Simulation summary

In2NP (P3m1), (11-20) facet, 3.9 Å film / HSE03 / conduction band minimum below the vacuum level 3.59 eV
B2CSe (R3m), ultrathin sheet, 1 layer / LDA (remark: doubtful) / conduction band minimum below the vacuum level 3.41 eV